First-principles data

TlAg2LaO4 (P-3m1), temperature: 300, grain: 50
functional: Boltzmann equation in PET-MAD, on a structure that the potential relaxed and DFT didn't
mean lattice thermal conductivity in grains of 50 nm at 300 K by the Boltzmann equation in a learned potential: 2.03 W/(m K)

Ba2OsO6 (P-3m1), temperature: 300, grain: 50
functional: Boltzmann equation in PET-MAD, on a structure that the potential relaxed and DFT didn't
mean lattice thermal conductivity in grains of 50 nm at 300 K by the Boltzmann equation in a learned potential: 2.81 W/(m K)